Simulation summary

compound	symmetry	system	functional	E_surf [J/m²]
CaZrO3	R-3c	(10-14) surface, ending in O over CaZrO	r2SCAN	1.27
PuPt	Cmcm, no. 63	(0 1 0) face, top layer Pu, then Pt	r2SCAN	1.02
YIrO4	P21/c	(10-1) surface, ending in 2 O over O	r2SCAN	1.66
KNaGdNbO5	P4/nmm, no. 129	(1 0 1) face, top layer half a layer of Na, then 2 O	r2SCAN	0.62
antiperovskite Fe3PdN	-	(1 1 1) face, top layer half a layer of N, then Fe3Pd	r2SCAN	1.97
EuRu2Si2	I4/mmm, no. 139	(1 0 3) face, top layer Ru, then Si	r2SCAN	1.62
YI3 (yttrium(III) iodide)	R-3, no. 148	(10-11) face, top layer I, then I and Y	r²SCAN+rVV10	0.32
Sc3ZrN4	Cmmm, no. 65	(1 1 0) face, top layer half a layer of Sc, then 2 N	r2SCAN	3.00
CsHg	P-1, no. 2	(0 1 0) face, top layer Cs, then Hg	r2SCAN	0.13
CaY2Te2Se2	P2/m, no. 10	(0 0 1) face, top layer half a layer of Ca, then Te	r²SCAN+rVV10	0.59
NdYbS3	Cmcm, no. 63	(0 1 1) face, top layer S, then S, S and Nd2Yb2	r2SCAN	0.63
AgAsS	Pnma, no. 62	(0 1 0) face, top layer half a layer of AgAsS, then AgAsS	r2SCAN	0.46
YIr2Si2	P4/nmm, no. 129	(1 0 0) face, top layer YIr2Si2, then YIr2Si2	r2SCAN	1.87
BaCu2As2	I4/mmm, no. 139	(1 0 1) face, top layer As, then Cu	r2SCAN	0.68
PuSbTe	P4/nmm, no. 129	(1 0 1) face, top layer Te, then Sb	r²SCAN+rVV10	0.89
Zr2CuSi4	Cmcm, no. 63	(1 1 0) face, top layer Zr, then Si, Si and Cu	r2SCAN	1.98
NiNb3Se6	P6322	(0001) surface, ending in half a plane of Ni over 3 Se	r2SCAN	0.43
Ba2ZnTeO6	R-3m, no. 166	(01-12) face, top layer Ba, then O	r2SCAN	0.83
NbIrGe	Pnma, no. 62	(2 1 0) face, top layer Ge, then Nb	r2SCAN	1.94
YGe2	Cmcm, no. 63	(1 1 0) face, top layer Y, then Ge	r2SCAN	1.27
alpha-praseodymium metaborate	-	(0 1 0) face, top layer 2 B, then 2 O	r2SCAN	0.68
NaCdSb	Pnma, no. 62	(1 0 1) face, top layer NaSb, then Na	r²SCAN+rVV10	0.52
Sr4NiO6	R-3c	(11-20) surface, ending in 2 Sr over 2 O	r²SCAN+U	0.98
ZrMoGe	Pnma, no. 62	(0 0 1) face, top layer Zr, then Ge	r2SCAN	2.29